First-principles data

We ran r2SCAN molecular dynamics on one impact of a neutral 25 eV Ar atom on unpassivated a-Al₂O₃ (incident along the normal, aimed at a point 0.1 Å from the highest Al atom, on a line that passes 0.10 Å from Al 0.5 Å below the top and 1.69 Å from O at the top, slab at 0 K, at the moment of the greatest force on the projectile) (remark: one trajectory, not a mean; a learned potential made the glass) and found that its instantaneous force on the projectile is 49.9 eV/Å, its distance between the projectile and the nearest Al atom is 1.48 angstrom, its projectile position along the inward surface normal, with the highest host atom as zero is -0.83 angstrom and its projectile kinetic energy is 6.23 eV.